First-principles data

Within HSE06-D3(BJ) on r2SCAN+rVV10 geometries, a parallel bilayer of WSi2N4 midway between AbBcBbA BcCaCcB and AbBcBbA CaAbAaC stacking (at -4% biaxial strain, sites lettered from the bottom, anions in capitals) (remark: not checked against measurements; sensitive to the layer spacing, which this method didn't relax) is found to have a stacking energy relative to AbBcBbA BcCaCcB of 14.14 meV per unit cell.

a bilayer of MoSiGeN4 (N-Si-N-Mo-N-Ge-N from the bottom) on WSi2N4 in AbBcBbA AbBcBbA stacking (sites lettered from the bottom, anions in capitals, strained to a common lattice) was studied in HSE06-D3(BJ) on r2SCAN+rVV10 geometries (remark: not checked against measurements; sensitive to the layer spacing, which this method didn't relax), where its stacking energy relative to AbBcBbA BcCaCcB equals 94.28 meV per unit cell.